Calculated properties

According to DFT (PBEsol), Ba₂O₆SnZr [P4/mmm, no. 123] (ε_biax = -2.4% in the (001) plane) has a lowest zone-center optical phonon frequency (negative if imaginary) of 93.32 cm^-1, a direction-averaged optical dielectric constant of 4.732, a zero-frequency electronic refractive index (directional average) of 2.175 and a Δn (ne − no) of 0.001.